DFT results

YSc4InN6 (P2/m)
functional: GGA-PBEsol
m_h* (harmonic average over directions): 0.404 m_0

HgInTeI (P3m1)
functional: r2SCAN+D3(BJ)
m_h* (harmonic average over directions): 0.346 m_0

Rb2Li4UO6 (P-3m1)
functional: PBEsol+U+D3(BJ)
m_h* (harmonic average over directions): 1.720 m_0

Ruddlesden-Popper strontium orthostannate (I4/mmm), at 3 GPa
functional: LAK
m_h* (harmonic average over directions): 1.396 m_0

Ag2CaSiSSe3 (Cm)
functional: DFT-LDA
remark: doubtful
m_h* (harmonic average over directions): 0.570 m_0

SrPdAs2O6 (R3m)
functional: rSCAN
m_h* (harmonic average over directions): 5.523 m_0

LiLa2AuO2Te2 (P-4m2)
functional: GGA-PBEsol
m_h* (harmonic average over directions): 0.364 m_0
polycrystalline shear modulus in the Voigt-Reuss-Hill approximation: 32.34 GPa
VRH Young's modulus: 83.69 GPa
elastic tensor component C11: 131.2 GPa
elastic tensor component C12: 49.20 GPa

Na8AgAuBr6 (Immm)
functional: GGA-PBEsol
m_h* (harmonic average over directions): 0.467 m_0

cinnabar-type HgSe (P3221), at 1 GPa
functional: r2SCAN+D3(BJ)
m_h* (harmonic average over directions): 1.364 m_0
measured: HgSe (zinc blende, F-43m) at ambient pressure: hole mass 0.78 m_e (single value)

ZnSnN2 (Pna21), on the lattice of ZnGeN2
functional: WC
m_h* (harmonic average over directions): 0.277 m_0

SrCu2S2 (I4/mmm)
functional: r²SCAN
m_h* (harmonic average over directions): 1.537 m_0
polycrystalline shear modulus in the Voigt-Reuss-Hill approximation: 28.93 GPa
VRH Young's modulus: 77.14 GPa
elastic tensor component C11: 151.1 GPa
elastic tensor component C12: 27.94 GPa

Rb2SeI6 (Fm-3m)
functional: GGA-PBEsol
remark: doubtful
m_h* (harmonic average over directions): 0.701 m_0

Al5NPAs3 (Imm2), on the lattice of Ga5NPAs3
functional: TASK
m_h* (harmonic average over directions): 0.358 m_0

SnBrI (Pnma), +1% biaxial strain in the (001) plane
functional: rVV10
m_h* (harmonic average over directions): 0.553 m_0
elastic strain energy: 0.539 meV atom⁻¹
average in-plane stress (tensile positive): 0.245 GPa

BaAl2ZrO6 (P2_1/c)
functional: vdW-DF-C09
m_h* (harmonic average over directions): 1.429 m_0

Pb3CdSnTe5 (R3m), +1.6% biaxial strain in the (0001) plane, other dimensions held
functional: GGA-PBEsol
m_h* (harmonic average over directions): 0.186 m_0
elastic strain energy: 4.951 meV atom⁻¹
average in-plane stress (tensile positive): 1.567 GPa

ZnGa2SnO6 (R3)
functional: DFT-LDA
remark: doubtful
m_h* (harmonic average over directions): 2.034 m_0

Cs2Te3 (Cmc2_1), +1% uniaxial strain along [100]
functional: r²SCAN
m_h* (harmonic average over directions): 1.296 m_0
elastic strain energy: 0.192 meV atom⁻¹
uniaxial stress (+ tensile, − compressive): 0.150 GPa

HfTi3Si2C6 (P3m1), +0.8% uniaxial strain along [11-20]
functional: r²SCAN
m_h* (harmonic average over directions): 1.821 m_0

C6H8O4 (P1), at 4 GPa
functional: DFT-LDA
remark: doubtful
m_h* (harmonic average over directions): 4.111 m_0

CaZrTi2O7 (C2)
functional: r2SCAN-L
m_h* (harmonic average over directions): 2.290 m_0

C4H9P7 (P2_1/m)
functional: HSE06+D3(BJ)
remark: doubtful
m_h* (harmonic average over directions): 1.830 m_0

Tl3TeO3F3 (R3)
functional: AK13
remark: doubtful
m_h* (harmonic average over directions): 5.029 m_0

thiourea (CH4N2S) (Pnma), +1.2% uniaxial strain along [001]
functional: r²SCAN
m_h* (harmonic average over directions): 1.487 m_0

ScZrTaO6 (P42nm)
functional: GGA-PBEsol
m_h* (harmonic average over directions): 2.034 m_0

Cd3Zn2Te4Se (Cm), at 6 GPa
functional: GGA-PBEsol
m_h* (harmonic average over directions): 0.182 m_0

ordered Hf0.5Ti0.5O2 (Pm), on the lattice of HfZrO4
functional: TASK
remark: doubtful
m_h* (harmonic average over directions): 1.331 m_0

C6H14F2N2O10Sn2 (P-1), at 3 GPa
functional: TASK
remark: doubtful
m_h* (harmonic average over directions): 2.150 m_0

C8H12S4 (P-1), at 4.5 GPa
functional: r2SCAN+D4
m_h* (harmonic average over directions): 1.992 m_0

C2H10N2OSe3W (P2_1/c)
functional: rVV10
m_h* (harmonic average over directions): 2.952 m_0
polycrystalline shear modulus in the Voigt-Reuss-Hill approximation: 8.67 GPa
VRH Young's modulus: 22.74 GPa
isotropic Poisson ratio (VRH): 0.311
v_L (polycrystal): 3.002 km/s

C8H4N2 (P2_1/c)
functional: r2SCAN+D3(BJ)
m_h* (harmonic average over directions): 1.928 m_0

Ga2Al8P4Sb5As (C2), -1% biaxial strain in the (001) plane
functional: GGA-PBEsol
m_h* (harmonic average over directions): 0.207 m_0
elastic strain energy: 1.605 meV atom⁻¹
average in-plane stress (tensile positive): -1.021 GPa